formula	space group	system	method	result
BaAl$_2$S$_4$	P4/nbm	V$_\text{S}^{0}$ center, 28-atom supercell, elemental reference states	DFT-r2SCAN	defect formation energy 3.99 eV
ScSbS$_3$	C2/m	-	EV93	hole eff. mass (directional harmonic avg.) 0.717 m0